Task: estimate the RPBE result for F at the Σ11 (113)[1-10] symmetric tilt grain boundary in fcc Cu (one solute atom per 0.85 nm²) (remark: only its sign in r2SCAN was checked against measurements).
Answer: Rice-Wang change in work of separation per solute atom, solute left in its as-cleaved position (negative if embrittling) -1.56 eV

Task: estimate the r2SCAN result for B at the symmetric [1-210] tilt grain boundary with (10-11) boundary plane in hcp Ru (area per solute atom of 0.66 nm²) (remark: only its sign was checked against measurements).
Answer: Rice-Wang change in work of separation per solute atom, solute at its most stable site on either fracture surface (negative if embrittling) -1.76 eV and ΔW_sep (solute at its lowest-energy fracture-surface site) -0.43 J m⁻²

Task: estimate the RPBE result for W located at the Σ5 (001) twist grain boundary of bcc Mo (area per solute atom of 0.99 nm²) (remark: only its sign in r2SCAN was checked against measurements).
Answer: Rice-Wang change in work of separation per solute atom, solute at its most stable site on either fracture surface (negative if embrittling) -0.02 eV